We ran r²SCAN+rVV10 on the (120) surface of HAsO3 (space group P21/c) and found that its E_surf is 0.22 J/m².

When α-sodium dodecahydrododecaborate is calculated with r2SCAN meta-GGA, the formation enthalpy is -0.36 eV/atom.